Calculated properties

compound & symmetry & system & method & remark & result \\
\hline
free pair of neutral selenium and gold atoms & - & lowest-lying state found, measured from the free-atom dissociation limit & scalar-relativistic PBE0 & not checked against measurements & interaction energy (1.4 Å apart) 32.04 eV; interaction energy (1.5 Å apart) 19.08 eV; interaction energy (1.6 Å apart) 10.74 eV; interaction energy (1.8 Å apart) 2.005 eV; interaction energy (2 Å apart) -1.338 eV; interaction energy (2.2 Å apart) -2.352 eV \\
substitutional S at the Si site 4.9 Å below the Ni/Si-terminated NiSi(111) surface & - & b < a < c setting & BEEF-vdW on rescaled rev-vdW-DF2 geometries & the same calculation in rev-vdW-DF2 missed its lab check on pure metals & substitution energy (S taken from gaseous H2S minus H2, Si returned to solid Si) 1.08 eV \\
Ag & #225 & unsupported 1.9-nm-thick nanosheet with (111) faces, made, 8 atomic layers thick, [10-1] transport direction, T = 300 K & PBEsol on rescaled r2SCAN geometries & not checked against measurements & ballistic conductance per width 22.4 G₀/nm; ballistic conductance per cross-sectional area 0.926 ×10¹⁵ S/m²; ratio to the bulk's ballistic conductance per area 1.00; ratio to the bulk's conductivity (at the same constant relaxation time) 0.947 \\
otherwise clean Si(001)-(2×1) with rebonded SB step edges & - & reaction H* + H* → H2(g) (recombinative desorption) at two neighbouring rebonded atoms at a step's foot (Si-H and Ge-H), 4.73 nm² supercell & r2SCAN+rVV10 & a structure isn't fully relaxed; the steps were kept buckled, though a level form with spins is lower in some methods & zero-point correction to the activation barrier -0.07 eV; zero-point correction to the reaction energy (to the separated products) -0.16 eV \\
CHNC adsorbed on Si-terminated IrSi(011) (axes b < a < c) & - & - & rev-vdW-DF2 & - & shortest bond from adsorbate C to surface Ir 1.97 Å; shortest bond from adsorbate C to surface Si 1.89 Å; longest C-N bond length within the adsorbate 1.32 Å; C-H bond length within the adsorbate 1.10 Å \\
a-HfO₂ with a surface OH coverage of 6.7 per nm² & - & reaction O-H* + Hf(MeCp)2Me(OMe) → O-Hf(MeCp)2(OMe)* + CH4 (Hf(MeCp)2Me(OMe) = methoxo(methyl)bis(methylcyclopentadienyl)hafnium) at a full inhibitor layer of acetylacetone (enol) (bound by Hacac + OH* → C5H7O2* + H2O; 3.3 per nm²), less one molecule per cell,, surface cell area 1.19 nm² & optB88-vdW//r2SCAN+rVV10 & not checked against measurements; one patch of a glass that a learned potential made; the separated products may be too high & reaction energy (from the separated reactants to the separated products) -1.41 eV \\
CCHCCHCO(a) → CHCCHC(a) + CO(a) on the cobalt (0001) surface & - & - & rev-vdW-DF2 & - & C-C distance in the transition state (breaking bond) 1.71 Å; magnitude of the transition state's imaginary frequency (rigid slab) 301 cm-1; net Bader charge on the adsorbate in the transition state -1.21 e; zero-point correction to the forward barrier -0.06 eV \\
YMo6Se8 & R-3 & r2SCAN structure & LAK + Boltzmann transport with a constant mean free path & not checked against measurements & transverse orbital magnetoresistance Δρ/ρ (averaged over three axes, with field times mean free path at 100 T nm) 1.6 %; transverse orbital magnetoresistance Δρ/ρ (averaged over three axes, with field times mean free path at 1000 T nm) 41 %; longitudinal orbital magnetoresistance Δρ/ρ (averaged over three axes, with field times mean free path at 100 T nm) 0.73 %; longitudinal orbital magnetoresistance Δρ/ρ (averaged over three axes, with field times mean free path at 1000 T nm) 27 % \\